DFT results

r²SCAN+SOC run on GaZn2AgSr [Imm2] finished: density of states within about 0.2 eV of the Fermi level = 0.427 states/eV per atom